Computed values

1. zirconium interstitial in amorphous ZrB2, seeded in the largest open-volume sites and relaxed, site-averaged: RPBE on r2SCAN geometries (remark: the same calculation in r2SCAN missed its lab check; a learned potential made the glass; the glass settled further at some sites; single hops understate the barrier to diffusion) minimum migration energy for one hop 2.38 eV, insertion energy at the transition state of the easiest hop, with respect to bulk Zr 2.95 eV
2. rhenium interstitial in amorphous W2C, seeded in the largest open-volume sites and relaxed, site-averaged: RPBE on r2SCAN geometries (remark: the same calculation in r2SCAN missed its lab check; a learned potential made the glass; the glass settled further at some sites; other atoms move most in some hops; single hops understate the barrier to diffusion) minimum migration energy for one hop 2.15 eV
3. tantalum interstitial in amorphous W64B20N16, seeded in the largest open-volume sites and relaxed, site-averaged: PBEsol on r2SCAN geometries (remark: the same calculation in r2SCAN missed its lab check; a learned potential made the glass; other atoms move most in some hops; single hops understate the barrier to diffusion) minimum migration energy for one hop 2.31 eV, insertion energy at the transition state of the easiest hop, with respect to bulk Ta 2.59 eV
4. platinum interstitial in amorphous Ta39Al14N47, seeded in the largest open-volume sites and relaxed, site-averaged: r2SCAN (remark: this method missed its lab check; a learned potential made the glass; other atoms move most in some hops; single hops understate the barrier to diffusion) minimum migration energy for one hop 2.35 eV
5. germanium interstitial in amorphous MoN, seeded in the largest open-volume sites and relaxed, site-averaged: RPBE on r2SCAN geometries (remark: the same calculation in r2SCAN missed its lab check; a learned potential made the glass; single hops understate the barrier to diffusion) minimum migration energy for one hop 1.37 eV
6. gold interstitial in amorphous Ni50Ta50, seeded in the largest open-volume sites and relaxed, site-averaged: r2SCAN (remark: this method missed its lab check; a learned potential made the glass; other atoms move most in some hops; single hops understate the barrier to diffusion) minimum migration energy for one hop 2.37 eV
7. sodium interstitial in amorphous Ru50Zr50, seeded in the largest open-volume sites and relaxed, site-averaged: PBEsol on r2SCAN geometries (remark: the same calculation in r2SCAN missed its lab check; a learned potential made the glass; single hops understate the barrier to diffusion) minimum migration energy for one hop 1.46 eV
8. zirconium interstitial in amorphous Ru37Ta37N26, seeded in the largest open-volume sites and relaxed, site-averaged: r2SCAN (remark: this method missed its lab check; a learned potential made the glass; single hops understate the barrier to diffusion) minimum migration energy for one hop 1.88 eV, insertion energy at the transition state of the easiest hop, with respect to bulk Zr 1.21 eV